MgNSe3 [R-3], O substituting for N, 25% O; PBE+D3(BJ); lattice constant a 5.919 Å; lattice constant c 19.79 Å; mean distance from the doped site to its 3 nearest neighbours 2.033 Å; change in volume per atom 1.488 %
Sr2TiMnO6 [Fm-3m, no. 225], N_O defect, substituted fraction x = 1/24; DFT-LDA (remark: not the ground state); lattice constant a 7.598 Å; mean distance from the doped site to its 2 nearest neighbours 1.866 Å; change in volume per atom 0.252 %
Ti3AlC [R-3m, no. 166], B_C defect, substituted fraction x = 1/7; r²SCAN; lattice constant a 5.911 Å; lattice constant c 7.236 Å; mean distance from the doped site to its 6 nearest neighbours 2.123 Å; change in volume per atom 0.880 %
HfTi3N4 [P4/mmm, no. 123]; GGA-PBE; lattice constant a 3.075 Å; lattice constant c 8.657 Å